Simulation summary

## bare Cu(111), Si atom (bonded to 2 H and 2 N, and to 2 Cu of the surface) of intact adsorbed SiH2(NHtBu)2, coverage 0.67 per nm²
PBEsol ΔSCF on r²SCAN+rVV10 geometries results
remark: not checked against measurements
core-level Si 2p3/2 binding-energy shift (relative to Si bonded to 2 H and 2 N in gaseous SiH2(NHtBu)2, after adding the adsorbate-free surface's work function): -0.46 eV

## bare In0.5Ga0.5As(110) surface, Si atom (in Cl5Si2; bonded to 3 Cl and Si) of reacted Si2Cl6 (split into Cl5Si2 (on As) and Cl (on Ga)), adsorbate coverage of 0.69 per nm²
PBEsol ΔSCF on r²SCAN+rVV10 geometries results
remark: not checked against measurements; the alloy is an ordered stand-in; other products may be lower
ΔBE(Si 2p3/2) vs. Si bonded to 3 Cl and Si in Si2Cl6(g): -1.44 eV

## a-HfO2 with F coverage of 6.7 nm⁻², Si atom (bonded to N and 3 C; one of 2 alike) of intact adsorbed SiMe3(NHSiMe3), adsorbate coverage of 0.84 per nm²
r²SCAN ΔSCF on r²SCAN+rVV10 geometries results
remark: not checked against measurements; one small patch, and a learned potential made the glass; the surface is metastable, as it has a lower form
Si 2p3/2 binding energy shift referenced to Si bonded to N and 3 C in gaseous SiMe3(NHSiMe3): 0.43 eV
initial-state part of the Si 2p3/2 shift (relative to Si bonded to N and 3 C in gaseous SiMe3(NHSiMe3)): 1.34 eV
final-state (screening) part of the Si 2p3/2 shift (relative to Si bonded to N and 3 C in gaseous SiMe3(NHSiMe3)): -0.91 eV

## bare zinc-blende ZnS(110), Si atom (bonded to 3 C and Cl) of intact adsorbed SiMe3Cl, adsorbate coverage of 0.82 per nm²
r²SCAN ΔSCF on r²SCAN+rVV10 geometries results
remark: not checked against measurements
Si 2p3/2 XPS chemical shift vs. Si bonded to 3 C and one Cl in gas-phase TMCS: 0.00 eV
initial-state term of the Si 2p3/2 BE shift, ref. Si bonded to 3 C and Cl in gaseous SiMe3Cl: 1.16 eV
ΔEFS, final-state part of the Si 2p3/2 CLS referenced to Si bound to 3 C and Cl in gaseous (CH3)3SiCl: -1.16 eV